First-principles data

We ran ωB97M-V/SMD//B3LYP-D4 with no outer waters on aqueous [WOF3(H2O)2] (distorted octahedral, doublet) and found that its min. W-F Wiberg bond order (WBO) is 0.59, its max. WBI(W–F) is 0.62, its W–O(oxo) Wiberg bond order is 1.87, its minimum W–water Wiberg bond order is 0.21 and its largest Wiberg index between tungsten and any aqua ligand is 0.37.
We ran ωB97M-V/SMD//B3LYP-D4 with no outer waters on [WO2F2(H2O)2]⁰(aq) (distorted octahedral coordination, spin singlet) and found that its min. W-F Wiberg bond order (WBO) is 0.62, its max. WBI(W–F) is 0.63, its min. WBI(W=O) is 1.71, its maximum W–O(oxo) Wiberg bond index (WBI) is 1.72, its minimum W–water Wiberg bond order is 0.21 and its largest Wiberg index between tungsten and any aqua ligand is 0.23.